Calculated properties

## RhCo [R-3m], -3% biaxial strain in the (0001) plane
GGA-PBE results
magnetization M: 1.09 μB per atom

## NbPt<sub>2</sub>Ta<sub>3</sub> [Pmc2<sub>1</sub>]
PET-OMat-S (machine-learned potential) results
remark: without LO-TO splitting
ω<sub>max</sub>(Γ): 230 cm⁻¹

## SrPbAsI [Pmm2]
PBEsol+D3(BJ) results
cell volume per atom: 43.2 Å³ per atom

## Ge<sub>2</sub>Sb<sub>2</sub>SeTe<sub>4</sub> [Cm]
GGA-PBEsol results
remark: without LO-TO splitting
ω<sub>max</sub>(Γ): 155 cm⁻¹

## NbAg [R-3m]
GGA-PBEsol results
cell volume per atom: 17.1 Å³ per atom

## HfTi<sub>6</sub>C<sub>2</sub>N<sub>5</sub> [R3m], -3.6% biaxial strain in the (0001) plane, other dimensions held
MACE-MPA-0 (machine-learned potential) results
energy relative to the unstrained structure: 55.44 meV atom⁻¹
average in-plane stress (σ<sub>xx</sub> + σ<sub>yy</sub>)/2 (tensile > 0): -26.48 GPa

## CdI2-type stannic selenide, +1.5% uniaxial strain along [11-20], other dimensions held
MACE-MPA-0+D3(BJ) (machine-learned potential) results
remark: without LO-TO splitting
ω<sub>max</sub>(Γ): 210 cm⁻¹

## Sn<sub>4</sub>GePb<sub>7</sub> [Cm]
r²SCAN results
average Pb-site bond length (4 nearest neighbors): 2.937 Å

## wurtzite zinc monoselenide [P6<sub>3</sub>mc]
HSE06@PBE results
theoretical band-gap energy: 2.42 eV
experiment: band gap = 2.8 eV (wurtzite, 0 K, direct)

## cubic strontium difluoride, -0.5% biaxial strain in the (110) plane
HSEsol results
theoretical smallest direct gap: 9.101 eV

## Cd<sub>2</sub>SSe [Cm], Cm order with 44% unlike pairs
revPBE results
theoretical band-gap energy: 0.90 eV

## Ti<sub>2</sub>VTa<sub>2</sub>C<sub>5</sub> [R-3m], -0.75% biaxial strain in the (0001) plane
r²SCAN results
ε<sub>⊥</sub> (normal to the (0001) plane): 0.442 %

## Zn<sub>3</sub>S<sub>2</sub>Se [P3m1], +2% biaxial strain in the (0001) plane
HSE06@PBE results
theoretical smallest direct gap: 2.565 eV

## LaYTi<sub>2</sub>O<sub>6</sub> [P-3m1]
MACE-MPA-0 (machine-learned potential) results
cell volume per atom: 13.6 Å³ per atom

## Sn2HfS6 [P-3m1], -1% biaxial strain in the (0001) plane
GLLB-SC results
hole conductivity effective mass (directional harmonic mean): 0.452 mₑ

## Ti<sub>2</sub>SiTe<sub>6</sub> [C2/m], +1% biaxial strain in the (001) plane
PBE+D3(BJ) results
a: 20.34 Å
length of lattice vector b: 3.664 Å
c-axis length: 6.259 Å
volumetric mass density: 6.335 g/cc
average distance from each atom to its closest neighbor: 2.730 Å
smallest first-neighbour distance of titanium: 2.737 Å

## hafnium(IV) carbide (HfC) [P6<sub>3</sub>mc]
HSE06@PBE results
theoretical band-gap energy: 1.52 eV

## ZrTiCo2P2 [P-4m2]
r²SCAN+rVV10 results
remark: doubtful
conduction-band effective mass: 1.79 mₑ

## Al<sub>6</sub>P<sub>5</sub>As [P3m1]
PW91 results
remark: doubtful: it includes the strain energy of another functional's geometry
formation enthalpy: -0.65 eV per atom

## β1-Cu<sub>3</sub>Al
LDA results
a: 5.711 Å
volumetric mass density: 7.758 g/cc
average distance from each atom to its closest neighbor: 2.473 Å
experiment: a = 5.84 Å (β1, unstable phase, about 300 C)

## PbMgCdSn2S5 [Amm2]
GGA-PBEsol results
remark: doubtful: it includes the strain energy of another functional's geometry
energy measured from that of the I4mm ordering with an unlike-pair fraction of 40%: 1.251 meV atom⁻¹

## wurtzite gallium mononitride, +1.5% biaxial strain in the (0001) plane
GGA-PBEsol results
energy relative to the unstrained structure: 6.489 meV atom⁻¹
average in-plane stress (σ<sub>xx</sub> + σ<sub>yy</sub>)/2 (tensile > 0): 6.088 GPa

## In3AlP3As [Aem2], +1% uniaxial strain along [010]
GGA-PBEsol results
hole conductivity effective mass (directional harmonic mean): 0.159 mₑ
energy relative to the unstrained structure: 0.616 meV atom⁻¹
uniaxial stress σ (positive in tension): 0.903 GPa

## ScGa4Al3N8 [Pm]
r²SCAN results
formation enthalpy: -1.17 eV per atom

## TaGe [P6<sub>3</sub>/mmc], at 4 GPa, started as wurtzite
GGA-PBE results
cell volume per atom: 21.6 Å³ per atom

## Cd<sub>2</sub>HgTe<sub>3</sub> [P3m1], +0.75% shear strain between [1-100] and [11-20]
r²SCAN results
theoretical smallest direct gap: 0.374 eV

## TiNbSi<sub>4</sub> [Pmma], -4.5% biaxial strain in the (001) plane
PET-OMat-S (machine-learned potential) results
energy relative to the unstrained structure: 65.93 meV atom⁻¹
average in-plane stress (σ<sub>xx</sub> + σ<sub>yy</sub>)/2 (tensile > 0): -16.91 GPa

## rhombohedral elemental bismuth, +1.5% uniaxial strain along [1-100]
GGA-PBEsol results
energy relative to the unstrained structure: 1.157 meV atom⁻¹
uniaxial stress σ (positive in tension): 0.760 GPa

## Mg<sub>3</sub>Zn<sub>5</sub>S<sub>8</sub> [Pm], +2% biaxial strain in the (100) plane
LDA results
cell volume per atom: 20.3 Å³ per atom

## MnNiSe2 [R3m], on the lattice of MnNiTe2
rev-vdW-DF2 results
average distance from each atom to its closest neighbor: 2.353 Å
average Se-site bond length (4 nearest neighbors): 2.419 Å

## Mg2ZnO3 [P-3m1], +1% biaxial strain in the (11-20) plane
HSE06@PBE results
theoretical band-gap energy: 4.80 eV

## Co3NiFe4 [Im-3m]
MACE-MPA-0 (machine-learned potential) results
formation enthalpy: -0.03 eV per atom